Calculated properties

Within LDA on PBEsol geometries, Pd randomly substituted for Ir in iridium (Ir) in Fm-3m (2.9 defects per 100 lattice sites) is found to have a DOS at E_F of 0.89 states/(eV atom).